Relaxed structures from a DFT study of interstitial O at the Si core of the 90° Shockley partial in SiC (F-43m)

They can include metastable forms and reference structures, such as a clean host or a free molecule. Learned potentials proposed many of the starting structures, and made any amorphous part.

The defect in the dipole's cell (C288OSi288), relaxed in r2SCAN:
577
Lattice="15.0888 -15.1411 0.0158 16.9147 15.1411 -0.0209 0 0 12.3218" pbc="T T T"
C 12.049 -10.411 0.01
Si 13.831 -9.774 0.008
C 8.442 -7.876 0.016
C 13.821 -7.88 0.007
Si 15.606 -7.252 0.007
Si 20.906 -7.262 0.005
C 15.646 -5.361 0.007
C 20.927 -5.388 0.01
Si 22.699 -4.792 0.025
Si 6.594 -4.689 0.011
Si 12.093 -4.711 0.003
Si 17.433 -4.733 0.005
C 22.752 -2.905 0.026
C 27.838 -2.918 0.007
C 6.51 -2.796 0.004
C 12.205 -2.821 0.002
C 17.543 -2.844 0.003
Si 2.853 -2.199 0.002
Si 14.045 -2.193 0.003
Si 6.019 0.363 0.022
C 16.293 2.214 -0.002
C 27.261 2.16 0.005
C 11.086 2.346 -0.004
Si 18.091 2.845 -0.005
Si 29.035 2.833 -0.008
Si 12.837 2.9 0.002
C 18.159 4.736 0.001
C 23.55 4.686 0.028
C 12.872 4.765 0.009
Si 25.35 5.337 0.004
Si 9.345 5.378 -0.006
Si 14.633 5.379 0.005
Si 19.953 5.358 0.005
C 9.338 7.234 0.001
C 14.635 7.255 0.007
C 19.966 7.256 0.002
Si 11.102 7.847 0.022
Si 16.398 7.888 0.001
Si 21.754 7.892 0.006
C 11.077 9.711 0.049
C 16.355 9.773 -0.004
C 21.725 9.793 -0.005
Si 12.822 10.353 0.006
Si 18.118 10.407 -0.008
Si 10.941 0.498 0.139
Si 23.545 2.759 0.065
Si 24.52 -2.326 0.171
C 25.053 -0.501 0.607
Si 8.869 0.476 1.218
C 26.584 -0.494 1.316
C 9.417 -2.731 1.447
C 13.041 -12.933 1.545
Si 14.801 -12.293 1.546
C 14.731 -10.403 1.547
C 20.018 -10.362 1.528
Si 16.499 -9.768 1.546
C 11.129 -7.882 1.547
C 16.488 -7.882 1.546
C 21.775 -7.895 1.544
Si 12.929 -7.249 1.549
Si 18.259 -7.25 1.545
C 18.292 -5.369 1.546
C 7.547 -5.292 1.545
C 12.968 -5.348 1.55
Si 20.067 -4.757 1.548
Si 9.367 -4.656 1.509
Si 14.774 -4.726 1.548
C 20.152 -2.872 1.542
C 14.886 -2.833 1.55
Si 16.704 -2.201 1.541
Si 11.355 -2.137 1.528
C 22.174 -0.383 1.491
C 5.169 -0.266 1.54
C 16.953 -0.315 1.527
Si 3.378 0.338 1.513
Si 13.555 0.336 1.546
Si 18.773 0.312 1.5
Si 30.157 0.313 1.509
C 3.23 2.232 1.522
C 13.672 2.227 1.541
C 18.97 2.201 1.529
C 8.47 2.291 1.482
Si 20.801 2.807 1.534
Si 4.955 2.917 1.504
Si 10.216 2.937 1.533
Si 15.443 2.855 1.541
C 15.503 4.741 1.544
C 20.85 4.712 1.543
C 26.242 4.671 1.539
C 10.223 4.787 1.544
Si 6.694 5.385 1.515
Si 11.992 5.378 1.548
Si 17.28 5.371 1.542
C 17.29 7.26 1.542
C 22.667 7.257 1.549
Si 13.746 7.872 1.549
Si 19.068 7.891 1.54
C 13.708 9.748 1.55
C 19.031 9.785 1.535
Si 15.455 10.394 1.536
Si 20.808 10.428 1.534
C 15.359 12.28 1.523
Si 17.095 12.93 1.52
C 16.867 14.823 1.512
Si 11.128 -9.799 1.552
Si 23.544 -7.302 1.554
Si 7.544 -7.224 1.558
C 23.54 -5.453 1.562
Si 25.288 -4.843 1.627
C 3.798 -2.822 1.552
Si 21.925 -2.274 1.556
Si 26.96 -2.331 1.555
Si 5.576 -2.143 1.561
C 11.836 -0.293 1.563
Si 26.265 2.731 1.552
Si 22.655 5.334 1.567
C 11.987 7.24 1.559
C 25.26 -2.999 1.715
C 24.384 2.109 1.657
Si 23.92 0.233 1.87
C 9.35 -0.326 2.938
Si 8.644 -2.091 3.031
C 29.266 -0.336 3.01
Si 21.346 0.269 3.021
Si 27.393 0.266 2.963
Si 7.571 2.892 3.018
C 15.697 -12.924 3.087
Si 17.444 -12.283 3.089
C 12.046 -10.419 3.088
C 17.386 -10.4 3.086
Si 13.829 -9.779 3.087
Si 19.141 -9.758 3.082
C 8.441 -7.877 3.095
C 13.821 -7.884 3.087
C 19.128 -7.888 3.085
Si 15.606 -7.253 3.086
Si 20.894 -7.28 3.084
Si 10.236 -7.225 3.084
C 15.646 -5.363 3.086
C 20.903 -5.422 3.088
C 10.258 -5.297 3.073
Si 22.668 -4.85 3.094
Si 12.082 -4.697 3.088
Si 17.432 -4.734 3.085
Si 6.645 -4.626 3.087
C 22.676 -3.023 3.091
C 27.841 -2.905 3.103
C 12.173 -2.796 3.099
C 17.539 -2.846 3.082
C 6.639 -2.667 3.08
Si 2.848 -2.198 3.085
Si 14.036 -2.184 3.092
Si 19.33 -2.224 3.079
C 2.586 -0.302 3.083
C 14.326 -0.301 3.115
C 19.555 -0.335 3.058
Si 0.792 0.325 3.069
Si 16.127 0.327 3.088
Si 11.016 0.35 3.091
Si 5.675 0.517 3.114
C 11.057 2.243 3.066
C 16.3 2.216 3.081
C 21.663 2.158 3.098
C 27.237 2.166 3.065
C 5.773 2.354 3.063
Si 18.098 2.844 3.075
Si 29.024 2.822 3.06
Si 12.82 2.865 3.079
C 12.859 4.741 3.087
C 18.165 4.738 3.08
C 23.547 4.686 3.129
C 7.571 4.761 3.052
Si 25.351 5.334 3.086
Si 9.337 5.382 3.077
Si 14.627 5.367 3.084
Si 19.96 5.361 3.083
C 9.333 7.239 3.086
C 14.63 7.247 3.087
C 19.976 7.266 3.08
Si 11.103 7.84 3.104
Si 16.395 7.884 3.082
Si 21.77 7.909 3.084
C 11.085 9.693 3.131
C 16.353 9.771 3.077
C 21.755 9.831 3.073
Si 12.821 10.355 3.096
Si 18.116 10.407 3.073
C 18.01 12.296 3.063
Si 14.456 12.916 3.055
Si 23.534 2.761 3.186
Si 24.355 -2.351 3.268
O 7.188 0.129 3.27
C 23.845 -0.515 3.732
Si 8.369 0.466 4.331
C 22.308 -0.504 4.406
C 26.728 -0.381 4.548
C 13.027 -12.936 4.622
Si 14.796 -12.297 4.628
C 14.728 -10.407 4.629
C 20.019 -10.359 4.634
Si 11.146 -9.776 4.629
Si 16.497 -9.771 4.628
C 11.139 -7.869 4.624
C 16.485 -7.885 4.627
C 21.776 -7.891 4.623
Si 18.256 -7.254 4.625
Si 23.544 -7.291 4.64
Si 7.543 -7.224 4.635
Si 12.934 -7.244 4.626
C 18.287 -5.376 4.626
C 23.542 -5.435 4.647
C 7.547 -5.293 4.629
C 12.973 -5.347 4.623
Si 20.061 -4.77 4.625
Si 9.366 -4.661 4.628
Si 14.777 -4.726 4.626
C 20.138 -2.896 4.623
C 3.795 -2.828 4.619
C 14.892 -2.837 4.627
C 9.414 -2.738 4.636
Si 21.907 -2.331 4.613
Si 26.954 -2.273 4.633
Si 16.705 -2.202 4.624
Si 5.564 -2.135 4.611
C 16.955 -0.317 4.625
Si 18.754 0.316 4.606
Si 30.137 0.311 4.57
C 3.23 2.234 4.624
C 13.659 2.227 4.628
C 18.958 2.207 4.619
C 8.463 2.295 4.561
Si 20.781 2.822 4.623
Si 26.335 2.81 4.637
Si 4.957 2.92 4.625
Si 10.219 2.904 4.599
Si 15.44 2.851 4.622
C 15.501 4.739 4.624
C 20.843 4.723 4.628
C 26.277 4.716 4.622
C 10.221 4.765 4.612
Si 22.649 5.346 4.649
Si 6.696 5.388 4.597
Si 11.99 5.371 4.628
Si 17.28 5.368 4.621
C 11.986 7.235 4.641
C 17.29 7.258 4.621
C 22.664 7.264 4.63
Si 13.746 7.867 4.628
Si 19.069 7.889 4.62
C 13.711 9.741 4.629
C 19.031 9.782 4.612
Si 15.456 10.396 4.616
Si 20.809 10.425 4.61
C 15.359 12.286 4.602
Si 17.097 12.932 4.601
C 16.868 14.826 4.585
Si 25.297 -4.83 4.685
C 25.274 -2.978 4.741
Si 11.314 -2.143 4.656
C 5.101 -0.268 4.681
C 11.653 -0.263 4.719
Si 3.358 0.339 4.665
Si 13.484 0.344 4.664
C 24.555 2.143 4.741
Si 24.985 0.259 4.954
C 7.844 -0.282 5.98
Si 8.324 -2.142 6.103
C 19.644 -0.339 6.105
C 29.349 -0.339 6.126
Si 21.519 0.259 6.05
Si 27.559 0.265 6.082
Si 6.048 0.374 6.147
C 21.694 2.159 6.139
C 5.875 2.264 6.137
Si 7.597 2.924 6.108
C 7.582 4.78 6.13
C 18.02 12.299 6.144
Si 14.462 12.908 6.143
C 15.695 -12.924 6.171
Si 17.443 -12.28 6.175
C 12.049 -10.411 6.171
C 17.387 -10.394 6.17
Si 13.831 -9.774 6.171
Si 19.142 -9.741 6.167
C 8.442 -7.875 6.177
C 13.821 -7.879 6.168
C 19.134 -7.869 6.167
Si 15.606 -7.252 6.168
Si 20.906 -7.261 6.164
Si 10.241 -7.236 6.166
C 15.646 -5.361 6.168
C 20.927 -5.387 6.169
C 10.274 -5.326 6.155
Si 22.699 -4.791 6.185
Si 6.597 -4.685 6.167
Si 12.093 -4.712 6.165
Si 17.433 -4.733 6.166
C 22.752 -2.905 6.186
C 27.839 -2.918 6.169
C 6.519 -2.79 6.159
C 12.204 -2.821 6.168
C 17.543 -2.845 6.164
Si 2.862 -2.195 6.17
Si 14.045 -2.195 6.169
Si 19.342 -2.222 6.155
C 2.58 -0.309 6.204
C 14.326 -0.313 6.179
Si 0.784 0.324 6.169
Si 16.116 0.325 6.16
C 16.292 2.214 6.164
C 27.262 2.16 6.166
C 11.085 2.35 6.161
Si 18.09 2.845 6.159
Si 23.545 2.76 6.226
Si 29.036 2.833 6.155
Si 12.839 2.901 6.166
C 18.159 4.737 6.163
C 23.549 4.687 6.19
C 12.873 4.766 6.17
Si 25.35 5.337 6.165
Si 9.347 5.382 6.151
Si 14.635 5.38 6.166
Si 19.954 5.359 6.167
C 9.339 7.237 6.161
C 14.636 7.256 6.168
C 19.967 7.257 6.163
Si 11.103 7.849 6.183
Si 16.4 7.889 6.161
Si 21.755 7.894 6.167
C 11.078 9.712 6.21
C 16.358 9.776 6.157
C 21.728 9.796 6.155
Si 12.823 10.354 6.168
Si 18.121 10.41 6.153
Si 24.52 -2.326 6.332
Si 10.947 0.506 6.307
C 25.052 -0.501 6.767
Si 8.823 0.502 7.353
C 26.583 -0.494 7.477
C 9.413 -2.73 7.618
C 8.456 2.314 7.636
C 13.043 -12.933 7.707
Si 14.804 -12.292 7.711
C 14.732 -10.403 7.71
C 20.029 -10.368 7.693
Si 11.128 -9.799 7.713
Si 16.5 -9.768 7.71
C 11.129 -7.882 7.709
C 16.489 -7.882 7.708
C 21.776 -7.889 7.701
Si 18.26 -7.25 7.707
Si 23.546 -7.298 7.714
Si 7.544 -7.223 7.719
Si 12.928 -7.25 7.71
C 18.293 -5.37 7.707
C 23.54 -5.45 7.722
C 7.548 -5.288 7.706
C 12.968 -5.35 7.711
Si 20.068 -4.757 7.709
Si 9.368 -4.657 7.673
Si 14.774 -4.728 7.71
C 20.153 -2.872 7.703
C 3.819 -2.807 7.712
C 14.887 -2.836 7.713
Si 21.926 -2.274 7.716
Si 26.959 -2.33 7.716
Si 11.346 -2.15 7.692
Si 16.704 -2.203 7.704
Si 5.606 -2.137 7.721
C 22.175 -0.383 7.652
C 16.955 -0.317 7.692
Si 3.473 0.347 7.718
Si 13.518 0.33 7.726
Si 18.774 0.311 7.662
Si 30.158 0.314 7.672
C 3.257 2.232 7.691
C 13.658 2.221 7.707
C 18.97 2.201 7.692
Si 26.264 2.732 7.713
Si 20.801 2.807 7.696
Si 4.983 2.903 7.677
Si 10.208 2.946 7.692
Si 15.436 2.852 7.705
C 15.5 4.739 7.706
C 20.85 4.713 7.705
C 26.241 4.672 7.7
C 10.222 4.794 7.704
Si 22.655 5.334 7.728
Si 6.698 5.395 7.672
Si 11.992 5.38 7.709
Si 17.279 5.37 7.703
C 11.988 7.242 7.72
C 17.291 7.262 7.703
C 22.667 7.258 7.709
Si 13.746 7.873 7.71
Si 19.071 7.894 7.701
C 13.709 9.749 7.711
C 19.037 9.791 7.696
Si 15.457 10.395 7.698
Si 20.817 10.436 7.694
C 15.362 12.281 7.684
Si 17.098 12.931 7.683
C 16.867 14.822 7.68
Si 25.289 -4.841 7.788
C 11.771 -0.298 7.761
C 5.338 -0.249 7.754
C 24.384 2.11 7.817
C 25.259 -2.997 7.876
Si 23.921 0.233 8.031
C 9.102 -0.276 9.077
Si 27.39 0.266 9.123
C 15.708 -12.924 9.247
C 12.045 -10.418 9.249
C 17.391 -10.401 9.247
Si 13.828 -9.778 9.248
Si 19.147 -9.762 9.243
C 13.821 -7.884 9.248
C 19.13 -7.89 9.246
Si 15.606 -7.254 9.247
Si 20.896 -7.28 9.245
Si 10.236 -7.226 9.246
C 15.647 -5.365 9.247
C 20.904 -5.422 9.249
C 10.257 -5.298 9.235
Si 17.433 -4.735 9.246
C 17.541 -2.848 9.243
C 6.641 -2.662 9.249
Si 2.858 -2.195 9.245
Si 19.331 -2.225 9.24
Si 8.604 -2.102 9.19
C 2.613 -0.304 9.238
C 19.558 -0.336 9.219
C 29.26 -0.336 9.168
Si 0.809 0.325 9.226
Si 16.12 0.325 9.248
Si 21.348 0.269 9.181
C 11.022 2.237 9.227
C 16.296 2.213 9.241
C 27.236 2.166 9.225
C 5.825 2.349 9.229
Si 18.095 2.843 9.236
Si 29.023 2.823 9.22
Si 7.583 2.941 9.185
Si 12.798 2.855 9.242
C 12.85 4.735 9.248
C 18.163 4.737 9.241
C 7.581 4.795 9.209
Si 25.351 5.334 9.247
Si 9.344 5.396 9.24
Si 14.621 5.363 9.245
Si 19.96 5.361 9.244
C 9.337 7.248 9.247
C 14.628 7.245 9.248
C 19.977 7.268 9.241
Si 16.395 7.883 9.243
Si 21.771 7.91 9.245
C 16.355 9.771 9.238
C 21.759 9.835 9.235
Si 18.119 10.408 9.234
C 18.017 12.298 9.223
Si 14.455 12.917 9.215
Si 17.459 -12.284 9.25
C 8.441 -7.877 9.257
Si 22.669 -4.85 9.256
Si 12.083 -4.701 9.25
Si 6.65 -4.63 9.253
C 22.676 -3.023 9.252
C 27.841 -2.905 9.263
C 12.17 -2.804 9.261
Si 14.033 -2.19 9.254
C 14.314 -0.307 9.275
Si 10.879 0.347 9.264
C 21.664 2.158 9.258
Si 23.534 2.76 9.346
C 23.546 4.686 9.289
Si 11.106 7.844 9.266
C 11.087 9.697 9.292
Si 12.822 10.357 9.256
Si 24.356 -2.35 9.429
Si 6.015 0.498 9.372
C 23.845 -0.515 9.893
Si 8.106 0.503 10.444
C 22.309 -0.504 10.567
C 26.727 -0.381 10.709
Si 30.134 0.31 10.724
C 8.442 2.314 10.722
C 16.861 14.824 10.73
C 13.027 -12.936 10.78
Si 14.796 -12.297 10.783
C 14.727 -10.406 10.787
C 20.027 -10.366 10.793
Si 11.146 -9.777 10.79
Si 16.497 -9.771 10.786
C 11.139 -7.869 10.785
C 16.486 -7.885 10.787
C 21.778 -7.888 10.787
Si 18.257 -7.254 10.785
Si 23.546 -7.289 10.803
Si 7.542 -7.225 10.798
Si 12.934 -7.245 10.787
C 18.287 -5.376 10.787
C 23.542 -5.434 10.809
C 7.546 -5.293 10.793
C 12.973 -5.35 10.785
Si 20.062 -4.771 10.787
Si 25.298 -4.83 10.847
Si 9.364 -4.657 10.788
Si 14.777 -4.728 10.786
C 20.138 -2.896 10.784
C 3.797 -2.828 10.78
C 14.894 -2.84 10.786
C 9.401 -2.728 10.789
Si 21.908 -2.331 10.775
Si 26.954 -2.273 10.793
Si 11.303 -2.151 10.817
Si 16.706 -2.203 10.783
Si 5.566 -2.141 10.785
C 5.152 -0.278 10.832
C 16.959 -0.318 10.78
Si 3.402 0.337 10.796
Si 13.457 0.34 10.81
Si 18.756 0.315 10.764
C 3.247 2.231 10.78
C 13.648 2.223 10.784
C 18.958 2.206 10.779
Si 15.433 2.848 10.78
Si 20.781 2.822 10.783
Si 26.334 2.81 10.798
Si 4.976 2.907 10.781
Si 10.2 2.897 10.768
C 15.497 4.736 10.784
C 20.843 4.723 10.788
C 26.276 4.715 10.782
C 10.217 4.763 10.775
Si 22.649 5.345 10.81
Si 6.7 5.391 10.762
Si 11.985 5.368 10.791
Si 17.278 5.367 10.781
C 11.985 7.233 10.802
C 17.289 7.257 10.782
C 22.664 7.264 10.791
Si 13.745 7.866 10.79
Si 19.068 7.888 10.781
C 13.711 9.74 10.789
C 19.031 9.782 10.774
Si 15.455 10.395 10.776
Si 20.809 10.425 10.773
C 15.358 12.285 10.761
Si 17.096 12.932 10.758
C 25.274 -2.978 10.902
C 11.6 -0.269 10.857
C 24.555 2.143 10.902
Si 24.985 0.259 11.116
C 7.814 -0.28 12.181
Si 21.519 0.259 12.211
Si 27.558 0.264 12.242
C 15.691 -12.924 12.324
Si 17.439 -12.279 12.323
C 17.385 -10.393 12.326
Si 19.14 -9.74 12.321
C 19.133 -7.869 12.325
Si 10.24 -7.235 12.326
C 10.273 -5.324 12.313
Si 19.342 -2.222 12.316
Si 8.312 -2.134 12.268
C 2.553 -0.314 12.315
C 14.332 -0.312 12.315
C 19.644 -0.339 12.265
C 29.349 -0.339 12.284
Si 0.771 0.322 12.306
Si 16.118 0.325 12.309
C 21.694 2.159 12.3
C 5.868 2.259 12.312
Si 7.595 2.915 12.281
C 7.58 4.775 12.299
C 18.013 12.295 12.303
Si 14.461 12.907 12.303
